First-principles data

crystal; space group; system; functional; remark; result
TiPd2; Immm; -; PBEsol; -; "mean density of states in a window of roughly ±0.2 eV centred on EF 0.578 states/eV per atom; mean carrier speed at the Fermi energy 3.750 10⁵ m/s; polycrystalline shear modulus in the Voigt-Reuss-Hill approximation 50.25 GPa; modulus of elasticity (Hill average) 138.2 GPa; Voigt-Reuss-Hill Poisson ratio ν_VRH 0.375; polycrystalline P-wave velocity 5.079 km s⁻¹"
CaZrP2; R-3m, #166; -; r2SCAN; -; "single-crystal elastic constant C33 149.3 GPa; single-crystal elastic constant C44 69.80 GPa; Voigt-Reuss-Hill Poisson ratio ν_VRH 0.220; polycrystalline P-wave velocity 6.621 km s⁻¹; transverse wave speed cT in a polycrystalline solid 3.967 km s⁻¹; elastic Debye temperature θD 471.1 K"
Al2PSb; Pmc21; -; WC; -; V/N 24 Å^3/atom
In2Te; R-3m; at 8 GPa; r2SCAN; -; min. optical phonon freq. at Γ (imag. as negative) 60.63 cm^-1
Zr4Ta3TiGe4; I-42m, #121; -; HSE06; -; min. optical phonon freq. at Γ (imag. as negative) 73.06 cm^-1
Pd5Sn; C2; on the lattice of Ag5Sn; r2SCAN+SOC; -; calculated VBM–CBM gap 0.0 eV
Ca2HfTaSb4; P2/m, #10; -; r2SCAN; -; mean bond length between the Ta site and its 6 nearest neighbours 2.860 angstrom
BiHBr2; P63/mmc, #194; fixed YHBr2 cell; HSE06+D3; -; calculated smallest direct gap 1.433 eV
MgVPd2; P4/mmm, #123; -; PBEsol; -; min. optical phonon freq. at Γ (imag. as negative) 108.9 cm^-1
ordered NiSn1.25Ge0.75; P-43m, #215; uniaxial strain ε = +2.4% along [001]; PET-OMat-S (machine-learned potential); -; min. optical phonon freq. at Γ (imag. as negative) 37.06 cm^-1
L21 FeCo2Ge; -; -; HSE06; without LO-TO splitting; ω_max(Γ) 253 cm^-1
pyrite-type SiN2; -; +2.4% biaxial strain parallel to (001); r2SCAN; -; "mass per unit volume 4.094 g/cm^3; ⟨dNN⟩ 1.616 angstrom; d_min(N–first shell) 1.484 angstrom; longest N–X distance (X = first-shell neighbor) 1.484 angstrom; lattice strain Δd/d0 of the (001) planes -0.837 %"
RhNi2Zn3; P4/mmm, #123; -; r2SCAN+rVV10; -; V/N 12 Å^3/atom
In3Al3NP5; P3m1, #156; uniaxial strain ε = +1.5% along [1-100]; r2SCAN+D4; -; V/N 21 Å^3/atom
MnCo7; Fm-3m, #225; -; PBEsol; -; "mean density of states in a window of roughly ±0.2 eV centred on EF 1.441 states/eV per atom; spin polarization ratio near the Fermi energy -18.13 %; polycrystalline shear modulus in the Voigt-Reuss-Hill approximation 114.2 GPa; modulus of elasticity (Hill average) 286.2 GPa; single-crystal elastic constant C11 281.7 GPa; single-crystal elastic constant C12 148.8 GPa"
SnGePb; P3m1, #156; -; PBEsol; -; ΔEf 0.2 eV atom⁻¹